## wurtzite-structure GaN containing 16.7 at.% beryllium and 16.7 at.% hafnium relative to total cations, stress-free, single Ga32Be8Hf8N48 special quasirandom structure, collective polarization reversal through the hexagonal-BN-like intermediate
HSE06 on r2SCAN+rVV10 geometries results
remark: not checked against measurements
ΔEsw (switching barrier): 292.3 meV per formula unit

## w-Al0.75Sc0.25N with 4.17% P on the anion sublattice, stress-free, single Al36Sc12P2N46 special quasirandom structure, collective polarization reversal through the hexagonal-BN-like intermediate
r2SCAN results
remark: not checked against measurements
ΔEsw (switching barrier): 197.3 meV per formula unit
energy of the switched state referenced to the as-built state, dopants staying on the same sites: 37.4 meV per formula unit
Ps along c (ΔP/2): 112.2 μC/cm²

## La-substituted polar orthorhombic Hf0.75Zr0.25O2 with La on 12.5% of cation sites and 3.12% of the O sites vacant to compensate it, zero stress, one Hf21Zr7La4O62 SQS supercell, coherent switching, oxygen moving across the cation planes, Pbcm pathway
r2SCAN results
remark: not checked against measurements; includes an atom's hop to another site
ΔEsw (switching barrier): 167.0 meV per formula unit
energy of the switched state referenced to the as-built state, dopants staying on the same sites: 28.3 meV per formula unit
Ps along c (ΔP/2): 69.2 μC/cm²

## wurtzite AlN alloyed with Si at 4.17% of the metal sites and C at 4.17% of the non-metal sites, zero stress, one Al46Si2C2N46 SQS supercell, best unconstrained minimum-energy path found for switching 48 f.u.
PBEsol results
remark: not checked against measurements
ΔEsw (switching barrier): 89.1 meV per formula unit